Calculated properties

Sc(cyclo[CCHCHCHCH])(Me-amd)Cp adsorbed on Sc/Si-terminated ScSi(010) (axes c < a < b), Me-amd: N,N'-dimethylacetamidinate by rev-vdW-DF2 (remark: this method missed its lab check; an adsorbate's ring lies on the surface, and has nearly left its metal) => formation energy taking Sc(s), CH₄(g), NH₃(g) and H₂(g) as the reference states 9.96 eV